{"formula": "monoclinic Sb₄O₄SeS", "sg": "Pm, monoclinic", "xc": "MACE-MPA-0+D3(BJ) (machine-learned potential)", "formation energy [eV per atom]": -1.0}
{"formula": "monoclinic Zn₃PbSe₂Te₂", "sg": "Pm, monoclinic", "xc": "hybrid DFT (HSE06)", "formation energy [eV per atom]": -0.6}
{"formula": "beta-InSe", "case": "+1% uniaxial strain along [1-100]", "xc": "HSE06+D3", "lattice constant a [Å]": 4.055, "lattice constant c [Å]": 17.18, "density [g/cm³]": 5.297, "mean distance to the nearest neighbour [Å]": 2.641, "shortest distance from In to its first shell of neighbours [Å]": 2.641, "longest distance from In to its first shell of neighbours [Å]": 2.790, "observed": "unstrained InSe (hexagonal, P63/mmc): density = 5.55 g/cm³; unstrained InSe (β, P63/mmc): a = 4, c = 16.62 Å (exfoliated flakes, X-ray diffraction)"}
{"formula": "InSbO3", "sg": "R3m", "case": "at 4.5 GPa", "xc": "DFT-PBEsol", "remark": "without LO-TO splitting", "highest zone-center phonon frequency [cm⁻¹]": 697}